Simulation summary

When interstitial Li at the Ga core of the 30° Shockley partial in GaAs in F-43m (Burgers vector 1/6⟨112⟩, line along ⟨110⟩, glide plane (111), core structure: glide set, with its core atoms paired along the line, one defect per 16.0 Å of line) is calculated with DFT-r2SCAN, the distance between lithium and its closest atom in the bulk, charge +1 is 2.50 Å and the Löwdin atomic charge on Li in the bulk (q = +1) is 0.76 e.